With transition-state theory on rev-vdW-DF2//r2SCAN+rVV10, we obtain for the reaction Hf(OtBu)4 → C16H35HfO4* + H* (by C-H scission; Hf(OtBu)4 = tetrakis(tert-butoxo)hafnium) at a full inhibitor layer of acetic acid (bound by AcOH → C2H3O2* + ½ H2; 7.6 per nm²) on clean Ru(0001) surface (1.57 nm² slab cell, gas phase at 10 Pa) (remark: not checked against measurements; from a constrained structure, not a true saddle; the final products' energy is unknown; the inhibitors move aside, over an unknown barrier; with estimated vibrations) a log10 of the net rate per site in s⁻¹, ignoring competing reactions (150 °C) of -55.4, a log10 of the net rate per site in s⁻¹, ignoring competing reactions (250 °C) of -45.9 and a log10 of the net rate per site in s⁻¹, ignoring competing reactions (350 °C) of -39.4.

Calculations on Pt solute in Al$_3$Ti (space group No. 139) (chemical-potential range limited by precipitation of the pure elements or by vacancies forming spontaneously, without other compounds as competing phases) with r2SCAN meta-GGA (remark: this method missed its lab check; this route is in doubt) yield an equilibrium activation energy of diffusion by Al vacancies, from its most stable site (Ti-rich) of 3.14 eV and an equilibrium activation energy of diffusion by Al vacancies, from its most stable site (Al-rich) of 4.42 eV.

With ωB97M-V//r2SCAN+rVV10 with a CCSD(T) cluster correction, we obtain for the reaction C2H5* → H* + C2H4(g) (β-hydride elimination; the group's β H atom goes to the C atom that bore the alkyl) at two neighbouring atoms of a step's edge (C-C2H5 and C-H) on otherwise H-terminated 4H-SiC(0001) with bilayer steps (2.62 nm² slab cell) (remark: not checked against measurements) a reaction energy (to the separated products) of 0.51 eV, a reaction energy (to the adsorbed products, before desorption) of 0.23 eV and a desorption energy of the gaseous product of 0.28 eV.

Calculations on a Zn atom (bonded to 4 O; 3.23 Å from the defect) at an O vacancy holding one H (charge -1; as H on metal; the missing O was bonded to 2 Ga and 2 Zn; nearest metals Ga at 1.3 Å, Zn at 1.8 Å, Zn at 2.1 Å, Zn at 3.2 Å and Zn at 3.4 Å) in amorphous gallium zinc oxide with an atomic Ga:Zn ratio of 1:1 with r2SCAN meta-GGA (remark: not checked against measurements; a learned potential made the glass; metals trap two of the electrons, and in HSE06 such forms are almost never as stable as charge +1; without the cell's charged background, about 0.2 eV higher per unit of positive charge; with the core hole its sign may differ) yield an initial-state Zn 1s binding-energy shift (relative to its element's mean in the defect-free film) of 0.15 eV and an initial-state Zn 1s binding-energy shift (relative to the same atom without the defect) of 0.17 eV.

Calculations on cubic zinc-blende AlN with 16.7% of the cations substituted by La (fully relaxed Al$_{40}$La$_8$N$_{48}$ supercell, one special quasi-random structure) with r2SCAN meta-GGA (remark: not checked against measurements) yield an energy relative to the wurtzite phase of 56.4 meV per formula unit.

With r2SCAN-D4//ωB97X-D3(BJ), we obtain for gaseous AuMe3(PMe3) (name: trimethyl(trimethylphosphine)gold) (remark: not checked against measurements) a vertical ionization energy of 7.72 eV and an adiabatic ionization energy of 7.20 eV.

With RPBE, we obtain for Sn segregant at the N-terminated Cu(111)/TiN(111) coincidence interface (0.66 nm² of interface per solute atom, surface cell ratio 4:3, relative rotation 30°, residual TiN strain -2.4% / -2.4%) (remark: the same calculation in r2SCAN missed its lab check; an idealized interface, with no sites tried inside the TiN) a Rice-Wang change in the work of separation per solute atom (negative if embrittling) (solute on the Cu fracture surface) of -1.20 eV.

Calculations on Co on Si's site in diamond cubic Si (space group Fd-3m) (neutral, 1 unpaired electron, 1e20 defects/cm³) with PBEsol (partly with r2SCAN force constants) + T-matrix and Boltzmann transport (remark: the same calculation in r2SCAN missed its lab check; leaves out scattering by the defect's spin or reorientation; rough, as its electronic state depends on the k-points) yield a mean phonon-defect scattering rate (1 THz) of 8.2 ns⁻¹, a mean phonon-defect scattering rate (1.5 THz) of 310 ns⁻¹, a mean phonon-defect scattering rate (2 THz) of 250 ns⁻¹, a mean phonon-defect scattering rate (3 THz) of 150 ns⁻¹, a mean phonon-defect scattering rate (4 THz) of 110 ns⁻¹ and a mean phonon-defect scattering rate (6 THz) of 100 ns⁻¹.

With HSE06 ΔSCF, we obtain for an O atom (bonded to 2 Ga at 1.83 to 1.91 Å and 1 Zn at 2.08 Å; 1.0 Å into the amorphous InGaZnO4 from the interface) in a stack of non-crystalline Al$_2$O$_3$ layer over a non-crystalline InGaZnO$_4$ underlayer (remark: atoms' shifts narrowly missed their lab check; one small model of the interface) a core-level O 1s binding-energy shift (relative to the mean line inside the amorphous InGaZnO4) of 0.40 eV.

Calculations on a substitutional selenium impurity at the oxygen site (Se$_{O}$) in baddeleyite-type HfO$_2$ (4-coordinate O site, mean O–Hf bond length 2.20 Å, spin-only moments 0 μB (charge +6) and 1 μB (charge +5), charge +6 in a higher-lying local minimum) with r2SCAN meta-GGA (remark: it has rearranged away from the named sites; one charge is never the lowest (negative U); an unsure charge correction; one charge would lose its carrier to a band; such values missed their lab check) yield a relaxation energy (charge +5, from the geometry of charge +6) of 3.01 eV.

Calculations on the gas-phase dissociation 4-NCC6H4NH2⁻ → C6H6N⁻ (SMILES Nc1cc[c]cc1) + CN (parent molecule: 4-aminobenzonitrile) with ωB97M-V//ωB97X-D3(BJ) (remark: not checked against measurements; unsure, as CCSD(T) disagrees; more diffuse functions might bind the anion more; the ion is at best metastable; a dipole-bound anion wouldn't show in this basis) yield a dissociation energy at 0 K of 4.93 eV.

With r2SCAN+rVV10, we obtain for the reaction B-N + H2 → B-H + H-N of one molecule with one B-N bond in non-crystalline sp² BN (transition state at one 1.48 Å bond chosen for its low TS energy, attacked B coordinated by 3 N, leaving N by 3 B at 102° and 143° to that bond) (remark: the glass is a bond-switching model; the highest of 3 saddles; the H passes by way of another atom) an imaginary wavenumber with the rest of the glass held still of 357 cm-1, a distance from the attacked B to the leaving N of 1.54 Å, a distance from the attacked B to the molecule's attacking H of 1.76 Å, a distance from the molecule's attacking H to the transferred H of 0.84 Å and a distance from the leaving N to the transferred H of 2.41 Å.

Calculations on a single gas-phase pair of neutral Cd atoms (interaction energy as a fraction of the bare internuclear repulsion, lowest state identified) with scalar-relativistic r2SCAN (remark: not checked against measurements) yield a screening function (2.4 Å apart) of 5.78e-05, a screening function (2.6 Å apart) of 2.25e-05, a screening function (2.8 Å apart) of 4.77e-06 and a screening function (3 Å apart) of -3.69e-06.

Calculations on the bimolecular gas-phase exchange WCl$_5$ + Zn(C$_2$H$_5$)$_2$ → W(C$_2$H$_5$)Cl$_4$ + Zn(C$_2$H$_5$)Cl with ωB97X-D3(BJ) yield a reaction entropy at 298 K and 1 bar of 0.8 J/(mol K) and a zero-point contribution to the reaction enthalpy of 3.4 kJ/mol.

Calculations on an O atom (bonded to 1 In and 2 Ga at 1.84 to 2.14 Å) in amorphous InGaZnO_x (In/Ga/Zn molar ratio 2/2/1) (sample 8, generated by quenching, no defect introduced) with r2SCAN meta-GGA (remark: such values missed their lab check; a learned potential made the glass) yield a quadrupole coupling C_Q of ¹⁷O of 6.38 MHz and a field-gradient asymmetry η of 0.27.

Calculations on the sublimation 1/4 Zn4(OtBu)4(Et)4(s) → ZnC6H14O(g) (molecular crystal, space group P-1, 2 formula units per primitive cell, an ordered model of a disordered crystal) with r2SCAN+rVV10//rev-vdW-DF2 (remark: the same calculation in rev-vdW-DF2 missed its lab check on differences between like compounds) yield a static sublimation energy (no vibrations) of 174.7 kJ/mol and a sublimation enthalpy at 298 K (estimated as the static energy minus 2RT) of 169.7 kJ/mol.

With HISS, we obtain for Rh on Al's site in α-Al2O3 (space group R-3c) (net spin 2 μB at charge +2 and 1 μB at charge +1) (remark: this method missed its lab check) a transition level above valence band (+2/+1) of 0.54 eV and a transition level below conduction band (+2/+1) of 8.90 eV.

Calculations on the reaction TiBr* + H* → Ti* + HBr* on Si-terminated TiSi(210) (axes b < c < a) with harmonic transition-state theory on r2SCAN+rVV10//rev-vdW-DF2 (remark: the same calculation in rev-vdW-DF2 missed its lab check on barriers; no saddle, and the path may rise further) yield a log10 of the forward rate constant in s⁻¹ (200 °C, per site at unit coverages) of -13.0, a log10 of the forward rate constant in s⁻¹ (300 °C, per site at unit coverages) of -8.2, a log10 of the forward rate constant in s⁻¹ (400 °C, per site at unit coverages) of -4.8 and a log10 of the backward rate constant in s⁻¹ (300 °C, per site at unit coverages) of 12.7.

Calculations on the reaction benzaldehyde → C7H5O* + H* (by C-H scission) on bare W(110) (1.13 nm² cell) with rev-vdW-DF2//r2SCAN+rVV10 (remark: r2SCAN+rVV10 missed its lab check on barriers; a lower path may exist) yield an activation barrier (from the adsorbed state) of 0.62 eV and a transition-state energy (relative to the separated reactants) of -3.61 eV.

Calculations on the reaction Si-O + HCl → Si-Cl + H-O of one molecule with one Si-O bond in OSG network (SiCOH) of composition Si$_{32}$C$_{16}$O$_{48}$H$_{32}$ whose bridging units are 25% CH$_2$ (site-averaged over 3 representative bonds) with rev-vdW-DF2 on r2SCAN+rVV10 geometries (remark: the same calculation in r2SCAN+rVV10 missed its lab check on reaction energies; the glass is a bond-switching model; at some sites the attacked bond doesn't fully break) yield a reaction energy (from the free gas and the empty glass, negative if favourable) of 1.10 eV.

Calculations on initially clean Mo(110) after adsorption of 21.5 F atoms per nm² (lateral cell area of 0.84 nm²) with rev-vdW-DF2//r2SCAN+rVV10 (remark: a rebuilt layer, which a real surface needn't reach; r2SCAN+rVV10 missed its lab check on level shifts) yield a work function of 6.34 eV and a change in work function from the unmodified surface of 1.57 eV.

Calculations on the band of the N-C stretch of CH3 bonded to N (mixed with the C-C stretch of CH3 bonded to C; rock of CH3 bonded to C; 4 modes per cell) at the reacting site after the step Hf(NEtMe)4 → Hf(NEtMe)3* + NEtMe* on bare α-quartz SiO2(0001), closed by siloxane bridges (lateral cell size 1.4 nm²) with r2SCAN+rVV10 (remark: such values missed their lab check in r2SCAN+rVV10; the product may have lower forms) yield a harmonic wavenumber (intensity-weighted mean) of 1000 cm-1.

Calculations on an O atom (bonded to 3 In and 1 Zn; 3.04 Å from the defect) at an O vacancy (charge 0; the missing O was bonded to 3 In and 1 Ga; nearest metals Ga at 1.8 Å, In at 2.0 Å, In at 2.4 Å, In at 2.5 Å and Ga at 3.5 Å) in amorphous InGaZnO_x (In/Ga/Zn molar ratio 2/1/2) with LAK on r2SCAN geometries (remark: such values missed their lab check; a learned potential made the glass) yield a quadrupole coupling C_Q of ¹⁷O of 2.91 MHz.

Calculations on interstitial H near the interface of Si4O5N2 on Si(001) (4.3 Å into the amorphous Si4O5N2 from interface 1, bonded to 1 N at charge +1, bonded to 1 Si at charge -1) with HISS (remark: one site in one model; the same calculation in HSE06 missed its lab check) yield a transition level above valence band of Si (+1/-1) of 0.83 eV.

With transition-state theory on r2SCAN+rVV10, we obtain for one N2 molecule in non-crystalline SiOCN with 11 atom % H (represented by Si$_{40}$O$_{40}$N$_{18}$C$_{10}$H$_{14}$) (in the bottleneck ring (7 Si, 2 N, 5 O) of one supercell, centered 1.76 Å from the nearest atom of the undistorted network, nearest contact 2.38 Å (N···O)) (remark: not checked against measurements; the glass is a bond-switching model; for the intact gas, which may also react with the glass; uncertain by an order of magnitude or more; a real film may be far more permeable) a log10 of the permeability in mol/(m s Pa) (that cell's, dilute gas, 25 °C) of -51.9, a log10 of the permeability in mol/(m s Pa) (that cell's, dilute gas, 200 °C) of -38.4 and a log10 of the permeability in mol/(m s Pa) (that cell's, dilute gas, 400 °C) of -31.6.

With r2SCAN meta-GGA, we obtain for a Si dangling bond (backed by three N) with added S near the interface of SiO2 on Si3N4 (2.0 Å into the a-Si$_3$N$_4$ from interface 1) (remark: one site in one model; the site was built around H, so may be tight; a lower structure may be missing; not checked against measurements) a passivation reaction energy (negative if exothermic) exchanging atoms with orthorhombic S8 (Fermi level at mid-gap of amorphous Si3N4) of -1.89 eV and a passivation reaction energy (negative if exothermic) from H2S, releasing H2 (Fermi level at mid-gap of amorphous Si3N4) of -1.61 eV.

With CCSD(T)//ωB97X-D3(BJ), we obtain for the reaction SnCl$_2$(CO)(g) → SnCl$_2$(g) + CO(g) (remark: not checked against measurements) a bond dissociation energy at 0 K of 0.16 eV.

With r2SCAN + T-matrix and Boltzmann transport, we obtain for a substitutional copper impurity at the gallium site (Cu$_{Ga}$) in β-Ga$_2$O$_3$ (space group No. 12) (1 × 10²⁰ neutral defects per cm³ on octahedral gallium sites, 2 unpaired spins each, mean over crystal directions) (remark: this method missed its lab check; leaves out scattering by the defect's spin or reorientation; probably a little high, from the phonon mesh) a reduction of the lattice thermal conductivity at 300 K of 2.5 % and an added thermal resistivity at 300 K of 1.4 m K/kW.

With HSE06 on r2SCAN+rVV10 geometries, we obtain for Ga-substituted polar orthorhombic Hf$_{0.5}$Zr$_{0.5}$O$_2$ with Ga on 6.25% of cation sites and 1.56% of the O sites vacant to compensate it ((001) epitaxial film, +1% biaxial strain, alloy modeled by one Hf$_{15}$Zr$_{15}$Ga$_2$O$_{63}$ SQS, polarization reversal of 32 formula units along the lowest path found without constraints) a calculated band gap (at the transition state) of 5.01 eV.

Calculations on MeSH adsorbed on Si0.5Ge0.5(100)-(2×1), with one H on each dimer atom (molecular adsorption, coverage 0.82 nm⁻²) with r2SCAN+rVV10 (remark: not checked against measurements; one random arrangement of the alloy) yield an adsorption energy (negative if bound) of -0.23 eV.

With r2SCAN meta-GGA, we obtain for interstitial O in a non-crystalline In-Ga-Zn mixed oxide (In:Ga:Zn = 1:2:1 by moles of metal) (q = -1, O bound to Ga (1.91 Å), Ga (1.91 Å) and Ga (2.05 Å)) (remark: a learned potential made the glass) a Bader charge of that O of -1.13 e.

Calculations on an As atom (bonded to 1 Al at 2.48 Å, 1 Ga at 2.49 Å and 2 In at 2.62 Å; 0.7 Å into the In0.5Ga0.5As from the interface) in a stack of pseudomorphic In$_{0.5}$Al$_{0.5}$As layer on an In$_{0.5}$Ga$_{0.5}$As(001) substrate with PBEsol ΔSCF on HSE06 geometries (remark: atoms' shifts narrowly missed their lab check; one small model of the interface; the alloy is an ordered stand-in) yield a core-level As 3d binding-energy shift (relative to the mean line inside the In0.5Ga0.5As) of -0.03 eV, an initial-state part of the As 3d shift (relative to the mean line inside the In0.5Ga0.5As) of -0.09 eV and a final-state (screening) part of the As 3d shift (relative to the mean line inside the In0.5Ga0.5As) of 0.06 eV.